Computed values

compound, system, functional, minimum Cu–Se interatomic distance in charge state +1 [Å]
alpha-dibismuth triselenide, point defect Cu_i, DD-RSH-CAM, 2.41